DFT results

IrSn2 [Fm-3m] (r2SCAN structure) was studied in r²SCAN, where its Sharvin conductance per unit area through the (001) plane equals 0.626 ×10¹⁵ S/m², its Sharvin conductance per unit area through the (110) plane equals 0.617 ×10¹⁵ S/m² and its Sharvin conductance per unit area through the (111) plane equals 0.637 ×10¹⁵ S/m².
BaAu2 [P6/mmm] (r2SCAN structure) was studied in r²SCAN, where its Sharvin conductance per unit area through the (0001) plane equals 0.201 ×10¹⁵ S/m², its Sharvin conductance per unit area through the (10-10) plane equals 0.330 ×10¹⁵ S/m², its Sharvin conductance per unit area through the (11-20) plane equals 0.330 ×10¹⁵ S/m² and its Sharvin conductance per unit area through the (10-11) plane equals 0.299 ×10¹⁵ S/m².
orthorhombic NbIr [Pmma, No. 51] was studied in GGA-PBEsol (remark: not checked against measurements; the lattice has imaginary phonons at 295 K in one or more functionals), where its Sharvin conductance per unit area through the (001) plane equals 0.850 ×10¹⁵ S/m², its Sharvin conductance per unit area through the (100) plane equals 0.716 ×10¹⁵ S/m², its Sharvin conductance per unit area through the (010) plane equals 0.979 ×10¹⁵ S/m², its Sharvin conductance per unit area through the (110) plane equals 0.985 ×10¹⁵ S/m², its Sharvin conductance per unit area through the (101) plane equals 0.858 ×10¹⁵ S/m² and its Sharvin conductance per unit area through the (011) plane equals 1.02 ×10¹⁵ S/m².
orthorhombic HfP2 [Pnma, No. 62] (geometry optimized at the r²SCAN level, axis convention b < a < c) was studied in LAK, where its Sharvin conductance per unit area through the (111) plane equals 0.127 ×10¹⁵ S/m².
Within r²SCAN+SOC, cubic Li2PtSb [F-43m, No. 216] (r²SCAN geometry) is found to have a Sharvin conductance per unit area through the (001) plane of 0.587 ×10¹⁵ S/m², a Sharvin conductance per unit area through the (110) plane of 0.605 ×10¹⁵ S/m² and a Sharvin conductance per unit area through the (111) plane of 0.633 ×10¹⁵ S/m².
Within HSE, antiperovskite Sc3InN (r²SCAN geometry) is found to have a Sharvin conductance per unit area through the (001) plane of 0.395 ×10¹⁵ S/m², a Sharvin conductance per unit area through the (110) plane of 0.370 ×10¹⁵ S/m² and a Sharvin conductance per unit area through the (111) plane of 0.370 ×10¹⁵ S/m².
Within GGA-PBEsol, thiospinel CuRh2S4 (r²SCAN geometry) is found to have a Sharvin conductance per unit area through the (001) plane of 0.270 ×10¹⁵ S/m², a Sharvin conductance per unit area through the (110) plane of 0.295 ×10¹⁵ S/m² and a Sharvin conductance per unit area through the (111) plane of 0.307 ×10¹⁵ S/m².
Within r²SCAN+SOC, hexagonal CaGa2 [P63/mmc, No. 194] (r²SCAN geometry) is found to have a Sharvin conductance per unit area through the (0001) plane of 0.0642 ×10¹⁵ S/m², a Sharvin conductance per unit area through the (10-10) plane of 0.100 ×10¹⁵ S/m², a Sharvin conductance per unit area through the (11-20) plane of 0.101 ×10¹⁵ S/m² and a Sharvin conductance per unit area through the (10-11) plane of 0.0935 ×10¹⁵ S/m².